Calculated properties

Within HSE06+D3(BJ)//r2SCAN+rVV10, a 2-atom Ti cluster on Si(111), with one CH3 on each top Si atom (lowest form found, unreacted with the surface) (remark: the same calculation in r2SCAN+rVV10 missed its lab check; may include a change of the surface itself; an atom lies within the surface; rests on an intact structure that is metastable against reacting with the surface; the flat form isn't level) is found to have a binding energy per atom against free atoms (positive if bound) of 1.57 eV.